[r2SCAN] SrNb2O6 in C2/m: lattice parameter a = 9.995 Å, b lattice parameter = 3.868 Å, unit cell dimension c = 7.546 Å
[r2SCAN] FePt₃ in P4/mmm, manganese-on-iron substitution, 1-in-8 replacement: lattice parameter a = 3.906 Å, unit cell dimension c = 3.851 Å, avg. dopant–NN distance (12 neighbors) = 2.766 Å, lattice volume change on a per-atom basis = 0.256 %
[PBEsol] Zr₃Mn₈Al in P3m1: lattice parameter a = 4.799 Å, unit cell dimension c = 7.968 Å
[PBEsol] PtNi₂Cu₅ in I4/mmm: lattice parameter a = 3.609 Å, unit cell dimension c = 14.21 Å, density ρ = 11.30 g/cm3, mean NN distance = 2.488 Å, shortest interatomic distance = 2.466 Å
[PBEsol] IrMoO₅ in Amm2, tantalum-on-iridium substitution, 1-in-4 replacement: lattice parameter a = 3.768 Å, b lattice parameter = 3.876 Å, unit cell dimension c = 12.43 Å, avg. dopant–NN distance (6 neighbors) = 1.980 Å, lattice volume change on a per-atom basis = 0.943 %
[PBEsol] TiSSe, arsenic-on-sulfur substitution in a sheet, 1-in-12 replacement: lattice parameter a = 3.414 Å, geometric thickness (center to center of the outermost atoms) = 3.171 Å, avg. dopant–NN distance (3 neighbors) = 2.491 Å, relative variation of the area per atom = -0.006 %
[r2SCAN] Ir₃Ni₅Si₈ in Cm, platinum-on-iridium substitution (6-fold site), 1-in-6 replacement: lattice parameter a = 11.64 Å, b lattice parameter = 6.793 Å, unit cell dimension c = 5.236 Å, avg. dopant–NN distance (6 neighbors) = 2.456 Å, lattice volume change on a per-atom basis = 0.418 %
[r2SCAN] LiNbO2 in P63/mmc, Co substituting for Nb, 12.5% Co: lattice parameter a = 2.896 Å, unit cell dimension c = 10.39 Å, avg. dopant–NN distance (6 neighbors) = 2.135 Å, lattice volume change on a per-atom basis = -0.941 %
[r2SCAN] TiMnPtAl in F4̄3m, iridium-on-platinum substitution, 1-in-8 replacement: lattice parameter a = 6.038 Å, avg. dopant–NN distance (8 neighbors) = 2.571 Å, lattice volume change on a per-atom basis = 1.197 %
[r2SCAN] ZrTi₅C₆ in C2/m, boron-on-carbon substitution (site 1 of 2), 1-in-18 replacement: lattice parameter a = 5.404 Å, b lattice parameter = 9.354 Å, unit cell dimension c = 5.402 Å, avg. dopant–NN distance (6 neighbors) = 2.251 Å, lattice volume change on a per-atom basis = 0.653 %
[r2SCAN] TaVO₅ in Pnma, ruthenium-on-vanadium substitution, 1-in-4 replacement: lattice parameter a = 11.89 Å, b lattice parameter = 5.561 Å, unit cell dimension c = 7.023 Å, avg. dopant–NN distance (4 neighbors) = 1.792 Å, lattice volume change on a per-atom basis = 0.828 %
[r2SCAN] La₂AgAl₇ in P4mm, gallium-on-aluminum substitution (site 4 of 5), 1-in-28 replacement: lattice parameter a = 4.364 Å, unit cell dimension c = 11.08 Å, avg. dopant–NN distance (4 neighbors) = 2.636 Å, lattice volume change on a per-atom basis = -0.096 %
[r2SCAN] Na₂CaZn₂O₄ in C2/m: lattice parameter a = 11.11 Å, b lattice parameter = 3.351 Å, unit cell dimension c = 8.155 Å
[r2SCAN] BaSrSe₂O₈ in R3̄, nitrogen-on-oxygen substitution (4-fold site), x_N = 12.5%: lattice parameter a = 5.427 Å, unit cell dimension c = 22.89 Å, mean nearest-neighbor distance dNN of the dopant site = 1.748 Å, lattice volume change on a per-atom basis = 1.396 %
[r2SCAN] Ti₈Al₂CN₅ in P3̄m1, gallium-on-aluminum substitution, x_Ga = 25%: lattice parameter a = 2.994 Å, unit cell dimension c = 23.34 Å, avg. dopant–NN distance (12 neighbors) = 2.881 Å, lattice volume change on a per-atom basis = -0.206 %
[PBEsol] UAu₂Al₂ in Cmme, lanthanum-on-uranium substitution, 1-in-6 replacement (remark: not the ground state): lattice parameter a = 6.043 Å, b lattice parameter = 6.138 Å, unit cell dimension c = 10.40 Å, avg. dopant–NN distance (16 neighbors) = 3.351 Å, lattice volume change on a per-atom basis = 1.089 %
[PBEsol] Sc₂ZrZn, (110) slab, ≈9-Å-thick layer, indices in the ordered crystal's lattice basis: lattice parameter a = 4.521 Å, b lattice parameter = 7.952 Å, mean NN distance = 2.839 Å, geometric thickness (center to center of the outermost atoms) = 6.767 Å
[HSE06] ZnInAsTe in R3m: lattice parameter a = 4.332 Å, unit cell dimension c = 21.27 Å, density ρ = 5.516 g/cm3, mean NN distance = 2.554 Å, shortest interatomic distance = 2.453 Å
[r2SCAN] Cs₂KNiF₆ in Fm3̄m, barium-on-cesium substitution, 1-in-8 replacement: lattice parameter a = 8.908 Å, avg. dopant–NN distance (12 neighbors) = 2.948 Å, lattice volume change on a per-atom basis = -0.200 %
[r2SCAN] MnGaGe in P4/nmm, Zn substituting for Ga, 1 in 8: lattice parameter a = 4.020 Å, unit cell dimension c = 5.896 Å, avg. dopant–NN distance (9 neighbors) = 2.720 Å, lattice volume change on a per-atom basis = -0.748 %
[r2SCAN] ScAlGe in P4/nmm, hafnium-on-scandium substitution, 1-in-8 replacement: lattice parameter a = 3.860 Å, unit cell dimension c = 7.206 Å, avg. dopant–NN distance (9 neighbors) = 2.885 Å, lattice volume change on a per-atom basis = -0.162 %
[r2SCAN] FeCo₃Ni₈ in P3̄1m, gold-on-nickel substitution (next to 3 Fe and 9 Ni), 1-in-24 replacement: lattice parameter a = 4.301 Å, unit cell dimension c = 8.141 Å, avg. dopant–NN distance (12 neighbors) = 2.551 Å, lattice volume change on a per-atom basis = 2.065 %
[HSE06] MgLuAlO₄ in R3m: lattice parameter a = 3.359 Å, unit cell dimension c = 24.71 Å, density ρ = 5.990 g/cm3, mean NN distance = 1.939 Å, shortest interatomic distance = 1.811 Å
[r2SCAN] chalcopyrite silver aluminum selenide, sodium-on-aluminum substitution, x_Na = 10%: lattice parameter a = 5.980 Å, unit cell dimension c = 11.19 Å, avg. dopant–NN distance (4 neighbors) = 2.731 Å, lattice volume change on a per-atom basis = 1.548 %
[r2SCAN] Zr₁₀Mo₁₀BC₁₄ in P1: lattice parameter a = 7.316 Å, b lattice parameter = 8.093 Å, unit cell dimension c = 8.450 Å
[r2SCAN] Pb₂CdSnTe₄ in P2/m, arsenic-on-tellurium substitution (next to 1 Cd, 3 Pb and 2 Sn), x_As = 4.17% (remark: doubtful: the cells may differ in a second way, such as a distortion that only some of them made, so their differences needn't come from the stated change): lattice parameter a = 7.819 Å, b lattice parameter = 4.464 Å, unit cell dimension c = 7.897 Å, lattice volume change on a per-atom basis = -0.254 %
[PBEsol] rhombohedral barium bismuthate, sodium-on-barium substitution, 1-in-6 replacement: lattice parameter a = 6.098 Å, unit cell dimension c = 14.85 Å, avg. dopant–NN distance (3 neighbors) = 2.492 Å, lattice volume change on a per-atom basis = -2.674 %
[PBEsol] MgTi₂CrIr₂Al₂ in P4̄m2, gold-on-iridium substitution (14-fold site), 1-in-8 replacement: lattice parameter a = 4.305 Å, unit cell dimension c = 6.213 Å, avg. dopant–NN distance (14 neighbors) = 2.907 Å, lattice volume change on a per-atom basis = 1.029 %
[r2SCAN] In₅AlP₅As in Pm, zinc-on-indium substitution (site 1 of 5), 1-in-20 replacement: lattice parameter a = 7.156 Å, b lattice parameter = 4.124 Å, unit cell dimension c = 10.14 Å, avg. dopant–NN distance (4 neighbors) = 2.439 Å, lattice volume change on a per-atom basis = -1.060 %
[r2SCAN] hexagonal Fe₃Ge, lead-on-germanium substitution, 1-in-6 replacement: lattice parameter a = 5.252 Å, unit cell dimension c = 4.270 Å, avg. dopant–NN distance (12 neighbors) = 2.722 Å, lattice volume change on a per-atom basis = 4.205 %
[r2SCAN] La₃Co₂Ni₄ in C2/m: lattice parameter a = 10.77 Å, b lattice parameter = 3.972 Å, unit cell dimension c = 8.029 Å, density ρ = 7.524 g/cm3, mean NN distance = 2.540 Å, ∠(a, c) of the conventional cell = 98.66 degrees
[PBEsol] Pb₇S₃Se₂Te₂ in P1, antimony-on-selenium substitution (site 2 of 2), 1-in-4 replacement: lattice parameter a = 4.305 Å, b lattice parameter = 9.710 Å, unit cell dimension c = 10.62 Å, avg. dopant–NN distance (6 neighbors) = 3.068 Å, lattice volume change on a per-atom basis = 0.400 %